Computed values

r2SCAN+rVV10 predicts that a loss peak (mostly the antisymmetric deformation of CH3 bonded to Si) in the infrared difference spectrum (after less before, reacting groups only, field normal to the surface, 20 cm-1 line width) of the step O-SiMe3* + SiH2Cl2 → O-SiH2Cl* + SiMe3Cl (earlier: SiMe3(NMe2) binds at O-H and loses NMe2 as HNMe2) on Q³ α-cristobalite SiO2(101) surface (4.9 SiOH nm⁻²) (cell area 1.6 nm²) (remark: not checked against measurements; the product may have lower forms) has a lost infrared intensity, normalised to one cell and quoted for a single line of matching height of 6.3 km/mol.